DFT results

With rev-vdW-DF2, we obtain for monoclinic CuFeCl4 (C2/m) a net magnetic moment μ of 0.8 μB per atom.